Task: estimate the DFT (PBE) result for PdNi in R-3m (-1.5% uniaxial strain along [11-20]).
Answer: average volume per atom 13.3 Å^3/atom

Q: What does DFT (PBEsol) give for W2CSi in R-3m?
A: The average volume per atom is 12.6 Å^3/atom.

Q: What does MACE-MPA-0 (machine-learned potential) give for Ni6In2BiSb in Pmm2?
A: The average volume per atom is 16.3 Å^3/atom.

Task: estimate the PET-OMat-S (machine-learned potential) result for YInN2 in Cmmm.
Answer: average volume per atom 13.9 Å^3/atom